crystal & symmetry & theory & enthalpy of formation [eV atom⁻¹] \\
\hline
BaZn$_2$P$_2$ & P$\bar{3}$m1 & r²SCAN & -0.80 \\